DFT results

- YCu2AlSi [I4mm]: r²SCAN Fermi-level DOS projected onto Y 4d orbitals (per eV per Y atom) 0.55, Fermi-level DOS projected onto Cu 3d orbitals (per eV per Cu atom) 0.089, Fermi-level DOS projected onto Al 3p orbitals (per eV per Al atom) 0.35, Fermi-level DOS projected onto Si 3p orbitals (per eV per Si atom) 0.20
- Zr₃N₂ [P-3m1]: r²SCAN Fermi-level DOS projected onto Zr 4d orbitals (per eV per Zr atom) 0.73, Fermi-level DOS projected onto N 2p orbitals (per eV per N atom) 0.095
- TiIrAuZn [P4mm]: r²SCAN Fermi-level DOS projected onto Ti 3d orbitals (per eV per Ti atom) 1.13, Fermi-level DOS projected onto Ir 5d orbitals (per eV per Ir atom) 0.31, Fermi-level DOS projected onto Au 5d orbitals (per eV per Au atom) 0.10, Fermi-level DOS projected onto Zn 3d orbitals (per eV per Zn atom) 0.007
- Hf₄C₃S [P6₃/mmc]: r²SCAN Fermi-level DOS projected onto Hf 5d orbitals (per eV per Hf atom) 0.36, Fermi-level DOS projected onto C 2p orbitals (per eV per C atom) 0.064, Fermi-level DOS projected onto S 3p orbitals (per eV per S atom) 0.034
- VNi₂PdPt [P2₁/m]: r²SCAN Fermi-level DOS projected onto V 3d orbitals (per eV per V atom) 1.06, Fermi-level DOS projected onto Ni 3d orbitals (per eV per Ni atom) 0.65, Fermi-level DOS projected onto Pd 4d orbitals (per eV per Pd atom) 0.36, Fermi-level DOS projected onto Pt 5d orbitals (per eV per Pt atom) 0.36
- SrRh4P2 [P42/mnm]: r²SCAN Fermi-level DOS projected onto Sr 4d orbitals (per eV per Sr atom) 0.21, Fermi-level DOS projected onto Rh 4d orbitals (per eV per Rh atom) 0.60, Fermi-level DOS projected onto P 3p orbitals (per eV per P atom) 0.24
- HfNbS4 [P2/m]: r²SCAN+rVV10 Fermi-level DOS projected onto Hf 5d orbitals (per eV per Hf atom) 0.32, Fermi-level DOS projected onto Nb 4d orbitals (per eV per Nb atom) 1.25, Fermi-level DOS projected onto S 3p orbitals (per eV per S atom) 0.15
- TmZn₁₂ [I4/mmm]: r²SCAN Fermi-level DOS projected onto Tm 5d orbitals (per eV per Tm atom) 0.51, Fermi-level DOS projected onto Zn 3d orbitals (per eV per Zn atom) 0.005
- CoAl₃ [C2/m]: r²SCAN Fermi-level DOS projected onto Co 3d orbitals (per eV per Co atom) 0.42, Fermi-level DOS projected onto Al 3p orbitals (per eV per Al atom) 0.14
- CaLa₂Co₄Ga₂ [C2/m]: r²SCAN Fermi-level DOS projected onto Ca 3d orbitals (per eV per Ca atom) 0.14, Fermi-level DOS projected onto La 5d orbitals (per eV per La atom) 0.42, Fermi-level DOS projected onto La 4f orbitals (per eV per La atom) 0.056, Fermi-level DOS projected onto Co 3d orbitals (per eV per Co atom) 0.40, Fermi-level DOS projected onto Ga 4s orbitals (per eV per Ga atom) 0.023, Fermi-level DOS projected onto Ga 4p orbitals (per eV per Ga atom) 0.37
- Y₄GaSiN [Cmcm]: r²SCAN Fermi-level DOS projected onto Y 4d orbitals (per eV per Y atom) 0.16, Fermi-level DOS projected onto Ga 4s orbitals (per eV per Ga atom) 0.005, Fermi-level DOS projected onto Ga 4p orbitals (per eV per Ga atom) 0.12, Fermi-level DOS projected onto Si 3p orbitals (per eV per Si atom) 0.037, Fermi-level DOS projected onto N 2p orbitals (per eV per N atom) 0.012
- ZnSc₃N₂ [P6₃/mmc]: r²SCAN Fermi-level DOS projected onto Zn 3d orbitals (per eV per Zn atom) 0.009, Fermi-level DOS projected onto Sc 3d orbitals (per eV per Sc atom) 0.72, Fermi-level DOS projected onto N 2p orbitals (per eV per N atom) 0.041